Calculated properties

| formula | symmetry | case | method | result |
|---|---|---|---|---|
| ReB2-type RuB2 | P63/mmc | +2% uniaxial strain along [0001], other dimensions held | DFT-PBEsol | lowest zone-center optical phonon frequency (negative if imaginary) 173.6 cm-1 |
| chalcopyrite CuBSe₂ | - | -4.5% biaxial strain in the (100) plane, other dimensions held | PET-OMat-S (machine-learned potential) | E_strain 47.91 meV atom⁻¹; mean in-plane normal stress in the tension-positive convention -10.88 GPa |